Simulation summary

We ran DFT-r2SCAN on an In atom (bonded to 5 O; 3.52 Å from the defect) at an O vacancy (charge +2; the missing O was bonded to 1 In, 1 Ga and 1 Zn; nearest metals In at 2.2 Å, Zn at 2.7 Å, Ga at 2.8 Å, Zn at 3.0 Å and Zn at 3.2 Å) in a-InGaZnO4 at a low density of 5.24 g/cm³ (remark: not checked against measurements; a learned potential made the glass; without the cell's charged background, about 0.2 eV higher per unit of positive charge; with the core hole its sign may differ) and found that its initial-state In 1s binding-energy shift (relative to its element's mean in the defect-free film) is -0.03 eV and its initial-state In 1s binding-energy shift (relative to the same atom without the defect) is 0.01 eV.